Simulation summary

Compound & Space group & Theory & Result \\
\hline
TiTa$_8$AlC$_6$ & P$\bar{6}$m2, hexagonal & DFT (LDA) & density of states N(E) averaged over approximately E$_F$ ± 0.4 eV 0.450 states/eV per atom; maximum local spin moment 0.001 μB \\
W$_2$V$_2$Ge$_3$Si$_5$ & Pm, monoclinic & DFT (LDA) & density of states N(E) averaged over approximately E$_F$ ± 0.4 eV 0.324 states/eV per atom \\